## one chromium atom on free-standing monolayer 1H-MoSe2 with a vacancy of one molybdenum and all its six selenium neighbours
RPBE on r²SCAN+rVV10 geometries results
remark: the same calculation in r2SCAN+rVV10 missed its lab check; the empty opening is metastable
E_TS − E_free atom for penetration through the sheet: -4.10 eV
transition-state energy for passing through the sheet, relative to an adatom on the pristine sheet: -3.45 eV

## one W atom on free-standing monolayer 1T-HfSe2 with one Se vacancy in the upper face
HSE06+rVV10 on r²SCAN+rVV10 geometries results
remark: the same calculation in r2SCAN+rVV10 missed its lab check; may not be converged
E_TS − E_free atom for penetration through the sheet: -2.69 eV
transition-state energy for passing through the sheet, relative to an adatom on the pristine sheet: 1.36 eV

## one Re adatom on freestanding monolayer h-BN with a ring vacancy of six atoms whose 6 edge atoms each bear one H
HSE06+rVV10 on r²SCAN+rVV10 geometries results
remark: the same calculation in r2SCAN+rVV10 missed its lab check; the path didn't fully converge; a second code binds it more weakly
E_TS − E_free atom for penetration through the sheet: 0.11 eV

## single phosphorus atom on a perfect, unsupported monolayer of hexagonal BN
RPBE-D3(0) on r²SCAN+rVV10 geometries results
remark: r2SCAN+rVV10 missed the one such barrier measured; bonds of the sheet break open; the guest pulls one of the sheet's atoms from its place; partly strain, at r2SCAN+rVV10's lattice constant
TS energy for crossing the sheet (free-atom reference): 5.61 eV

## one Au atom on free-standing monolayer 1H-MoS2 with one S vacancy in the top face, under 6% biaxial tensile strain
rev-vdW-DF2 on r²SCAN+rVV10 geometries results
remark: the same calculation in r2SCAN+rVV10 missed its lab check; the highest hop lies on one face, not in the crossing
E_TS − E_free atom for penetration through the sheet: -1.15 eV
transition-state energy for passing through the sheet, relative to an adatom on the pristine sheet: -0.23 eV

## one N atom on free-standing monolayer h-BN with a single B vacancy
r²SCAN+rVV10 results
remark: r2SCAN+rVV10 missed the one such barrier measured; changing places with one of the sheet's atoms may be far easier
TS energy for crossing the sheet (free-atom reference): -7.36 eV
energy relative to ½ N2 (at the transition state for passing through): -2.59 eV
energy relative to an adatom on the pristine sheet (at the transition state for passing through): -7.18 eV

## one B atom on free-standing monolayer h-BN with a divacancy
r²SCAN+rVV10 results
remark: r2SCAN+rVV10 missed the one such barrier measured; changing places with one of the sheet's atoms may be far easier
TS energy for crossing the sheet (free-atom reference): -10.36 eV
energy relative to an adatom on the pristine sheet (at the transition state for passing through): -9.73 eV

## one Re atom on free-standing monolayer 1H-MoS2 with a vacancy of one Mo and all its six S neighbours
RPBE on r²SCAN+rVV10 geometries results
remark: the same calculation in r2SCAN+rVV10 missed its lab check; includes a lasting relaxation of the sheet; the empty opening is metastable; a second code binds it more weakly
E_TS − E_free atom for penetration through the sheet: -6.90 eV

## single Pt atom on freestanding pristine monolayer PtSe2 in the 1T phase
rev-vdW-DF2 on r²SCAN+rVV10 geometries results
remark: the same calculation in r2SCAN+rVV10 missed its lab check
E_TS − E_free atom for penetration through the sheet: -2.05 eV

## one K atom on free-standing pristine monolayer 1T-ZrS2
RPBE on r²SCAN+rVV10 geometries results
remark: the same calculation in r2SCAN+rVV10 missed its lab check; may not be converged
E_TS − E_free atom for penetration through the sheet: 3.02 eV

## one iridium atom on an unsupported 1T-phase HfSe2 monolayer with one selenium vacancy on the upper side
rev-vdW-DF2 on r²SCAN+rVV10 geometries results
remark: the same calculation in r2SCAN+rVV10 missed its lab check; may not be converged
E_TS − E_free atom for penetration through the sheet: -5.71 eV
transition-state energy for passing through the sheet, relative to an adatom on the pristine sheet: -0.32 eV

## one Hf atom on suspended single-layer 1T-ZrS2 with a closest-spaced pair of V_S, one per face
HSE06+rVV10 on r²SCAN+rVV10 geometries results
remark: the same calculation in r2SCAN+rVV10 missed its lab check; includes a lasting relaxation of the sheet; the empty opening is metastable
E_TS − E_free atom for penetration through the sheet: -4.29 eV
transition-state energy for passing through the sheet, relative to an adatom on the pristine sheet: 1.10 eV

## one K atom on a free-standing 1H-MoTe2 monolayer with a top-bottom Te vacancy pair at the closest possible separation
RPBE on r²SCAN+rVV10 geometries results
remark: the same calculation in r2SCAN+rVV10 missed its lab check; the highest hop lies on one face, not in the crossing
E_TS − E_free atom for penetration through the sheet: 1.00 eV
transition-state energy for passing through the sheet, relative to an adatom on the pristine sheet: 1.82 eV

## one V atom on a free-standing 1H-NbS2 monolayer with a top-bottom S vacancy pair at the closest possible separation
RPBE on rev-vdW-DF2 geometries results
remark: the same calculation in r2SCAN+rVV10 missed its lab check
E_TS − E_free atom for penetration through the sheet: -2.38 eV
transition-state energy for passing through the sheet, relative to an adatom on the pristine sheet: 2.69 eV